Task: estimate the r2SCAN meta-GGA result for Ga(B) in AlB3N4 in P-43m (1 in 12).
Answer: ΔE_sub 1.7 eV

Q: What does PBEsol+DMFT give for neutral V(Cs) in Cs2InCrI6 in Fm-3m (40-atom cell) (remark: not the ground state)?
A: The largest lasting magnetic moment of any d shell in the paramagnetic regime is 3.957 μ_B and the largest unscreened (instantaneous) d-shell local moment is 4.092 μ_B.